First-principles data

1. Ti<sub>3</sub>MoAl<sub>2</sub> in P-3m1: r²SCAN mean atomic volume 15.9 Å^3/atom
2. BaZrO2 in P42/mmc: r²SCAN mean atomic volume 18.5 Å^3/atom
3. ordered BiTe<sub>0.5</sub>Se<sub>2.5</sub> in P-3m1: r2SCAN+rVV10 mean atomic volume 28.4 Å^3/atom
4. TlVF3 in P63mc: r²SCAN mean atomic volume 16.8 Å^3/atom
5. Bi2FeO5 in P1: r²SCAN mean atomic volume 14.4 Å^3/atom
6. Hf2CO2 in P21/m: r2SCAN+rVV10 mean atomic volume 11.2 Å^3/atom
7. BaSrRuNbO6 in P63/mmc: r²SCAN mean atomic volume 13.2 Å^3/atom
8. CeCoC in P2<sub>1</sub>/c: r²SCAN mean atomic volume 14.7 Å^3/atom
9. Fe<sub>2</sub>OsAl in P4<sub>2</sub>/mmc: r²SCAN mean atomic volume 12.9 Å^3/atom
10. BaW<sub>2</sub>Te<sub>5</sub> in P-1: r²SCAN mean atomic volume 31.6 Å^3/atom
11. Hf<sub>9</sub>Zr<sub>5</sub>Ge<sub>2</sub>O<sub>32</sub> in P-42m: HSE06 mean atomic volume 10.9 Å^3/atom
12. BaPdSc<sub>2</sub>O<sub>6</sub> in P2<sub>1</sub>/c: r²SCAN mean atomic volume 13.2 Å^3/atom